Simulation summary

We ran r2SCAN+rVV10 on r2SCAN geometries on an interstitial Sr in 42% H a-SiC:H (EF − E_VBM = Eg/2) (remark: not checked against measurements; the glass is a bond-switching model; no lower charge was tried) and found that its stable charge state q is 0.00 e.
When amorphous Al₃O₃N with one added Ni atom (EF − E_VBM = Eg/2) is calculated with r2SCAN (remark: not checked against measurements; a learned potential made the glass), the stable charge state q is 1 e.
We ran r2SCAN+rVV10 on r2SCAN geometries on an extra Ca atom in amorphous LaAlO3 (Fermi level at mid-gap) (remark: not checked against measurements; a learned potential made the glass) and found that its stable charge state q is 2 e.
We ran HSE06 on r2SCAN geometries on Zn-site In in the core of the 30° Zn-core Shockley partial in ZnSe in F4̄3m (Burgers vector 1/6⟨112⟩, line along ⟨110⟩, glide plane (111), core structure: glide set, unreconstructed, one defect per 16.0 Å of line) (remark: not checked against measurements) and found that its ground-state charge of the core-segregated defect with EF at the middle of the band gap is -1 e and its ground-state charge of the defect in bulk material away from the dislocation, EF at the middle of the band gap is 1 e.
When amorphous TiO₂ with one added Ge atom (EF − E_VBM = Eg/2) is calculated with DD-PBE0 on r2SCAN geometries (remark: not checked against measurements; a learned potential made the glass), the stable charge state q is 4 e.
We ran HSE06 on r2SCAN geometries on Li_Ga at an (a+c)-type threading mixed dislocation in GaN in P6₃mc (1/3⟨11-23⟩(11̄00) slip system, dislocation line along [0001], lowest-energy core configuration found, 1 defect per 10.4 Å of dislocation length) (remark: not checked against measurements) and found that its ground-state charge of the core-segregated defect with EF at the middle of the band gap is 0.00 e, its ground-state charge of the defect in bulk material away from the dislocation, EF at the middle of the band gap is -2 e, its charge transition level ε(0/-2) at the dislocation core, relative to the bulk VBM is 2.12 eV, its (+1/0) transition level above the bulk valence band maximum for the defect in bulk material is 0.03 eV, its (0/-1) transition level above the bulk valence band maximum for the defect in bulk material is 0.41 eV and its (-1/-2) transition level above the bulk valence band maximum for the defect in bulk material is 1.19 eV.
When an extra Ni atom in amorphous MgAl2O4 (Fermi level at mid-gap) is calculated with r2SCAN (remark: not checked against measurements; a learned potential made the glass), the stable charge state q is 1 e.
When Ni interstitial in a-SiOCN with 11% H (EF − E_VBM = Eg/2) is calculated with DD-PBE0 on r2SCAN geometries (remark: not checked against measurements; the glass is a bond-switching model), the stable charge state q is 1 e.
When Mo substituting for Si at the Si core of an intrinsic (vacancy-type) Frank partial in SiC in P6₃mc (4H polytype, b = 1/4[0001], line direction ⟨11-20⟩, fault plane (0001), lowest-energy core found, one defect every 12.3 Å along the line) is calculated with HSE06 on r2SCAN geometries (remark: not checked against measurements), the ground-state charge of the core-segregated defect with EF at the middle of the band gap is 0.00 e, the ground-state charge of the defect in bulk material away from the dislocation, EF at the middle of the band gap is 0.00 e, the charge transition level ε(+2/+1) at the dislocation core, relative to the bulk VBM is 0.62 eV, the charge transition level ε(+1/0) at the dislocation core, relative to the bulk VBM is 1.27 eV, the (+2/+1) transition level above the bulk valence band maximum for the defect in bulk material is 0.54 eV and the (+1/0) transition level above the bulk valence band maximum for the defect in bulk material is 1.19 eV.
We ran HSE06 on r2SCAN geometries on amorphous Si₄O₅N₂ with one added Ag atom (EF − E_VBM = Eg/2) (remark: not checked against measurements; a learned potential made the glass) and found that its stable charge state q is 1 e.
When amorphous La₂O₃ with one added Sb atom (EF − E_VBM = Eg/2) is calculated with r2SCAN+rVV10 on r2SCAN geometries (remark: not checked against measurements; a learned potential made the glass), the stable charge state q is 3 e.
When interstitial H at the Ga core of the 90° Shockley partial in GaSb in F-43m (Burgers vector 1/6⟨112⟩, line along ⟨110⟩, glide plane (111), core structure: glide set, with the double-period reconstruction, one defect per 17.3 Å of line) is calculated with HSE06 on r2SCAN geometries (remark: not checked against measurements; an electronic state is unsure), the ground-state charge of the core-segregated defect with EF at the middle of the band gap is 1 e, the ground-state charge of the defect in bulk material away from the dislocation, EF at the middle of the band gap is 1 e and the (+1/-1) transition level above the bulk valence band maximum for the defect in bulk material is 0.49 eV.
When amorphous GeSe₂ with one added Ir atom (EF − E_VBM = Eg/2) is calculated with HSE06 on r2SCAN geometries (remark: not checked against measurements; a learned potential made the glass; the guest binds to a flaw of the glass in some cells), the stable charge state q is 1 e.
We ran r2SCAN+rVV10 on r2SCAN geometries on amorphous Si₃N₄ with one added Pt atom (EF − E_VBM = Eg/2) (remark: not checked against measurements; a learned potential made the glass; the guest binds to a flaw of the glass in some cells) and found that its stable charge state q is 0.00 e.
We ran HSE06 on r2SCAN geometries on interstitial O at the perfect screw dislocation in Ge in Fd3̄m (Burgers vector 1/2⟨110⟩, line along ⟨110⟩, core structure: glide set, reconstructed with a double period, one defect per 16.1 Å of line) (remark: not checked against measurements; an electronic state is unsure) and found that its lowest-formation-energy charge state in the dislocation core, EF − EV = 48% of Eg is 0.00 e and its stable q (bulk site, EF 48% of the way from VBM to CBM) is 0.00 e.
When amorphous ZrO₂ with one added Ca atom (EF − E_VBM = Eg/2) is calculated with r2SCAN (remark: not checked against measurements; a learned potential made the glass), the stable charge state q is 2 e.
We ran HSE06 on r2SCAN geometries on interstitial As at the perfect screw dislocation in Si in Fd3̄m (Burgers vector 1/2⟨110⟩, line along ⟨110⟩, core structure: glide set, reconstructed with a double period, one defect per 15.4 Å of line) (remark: not checked against measurements) and found that its ground-state charge of the core-segregated defect with EF at the middle of the band gap is -1 e, its ground-state charge of the defect in bulk material away from the dislocation, EF at the middle of the band gap is 0.00 e, its (+3/0) transition level above the bulk valence band maximum for the defect in bulk material is 0.36 eV and its (0/-1) transition level above the bulk valence band maximum for the defect in bulk material is 0.81 eV.